Se2W, Se PKA, 2H, PKA with 3 W neighbours, 150 atoms, T = 0 K, r2SCAN+rVV10 lattice, direction [-0.18 -0.82 1 0.12], 50° from the closest bond vector, passing 0.8 Å from the W atom 4.1 Å ahead; r2SCAN molecular dynamics; max. KE of any other atom (E_PKA = 29.7 eV) 5.7 eV; max. KE of any other atom (E_PKA = 35.7 eV) 7.0 eV; max. KE of any other atom (E_PKA = 42.8 eV) 9.9 eV; max. KE of any other atom (E_PKA = 46.9 eV) 12.4 eV; max. KE of any other atom (E_PKA = 51.4 eV) 15.1 eV